Calculations on ordered Sr0.5Ca0.5O (P4/mmm) (periodic 1/1 multilayer) with PET-MAD-S 1.6 (machine-learned potential) yield a Tr(κL)/3 at 300 K of 6.634 W/mK, a lattice thermal conductivity perpendicular to the c axis at 300 K of 7.101 W/mK, a lattice thermal conductivity κL along c at 300 K of 5.700 W/mK and an average lattice thermal conductivity of the isotopically pure crystal at 300 K of 6.658 W/mK.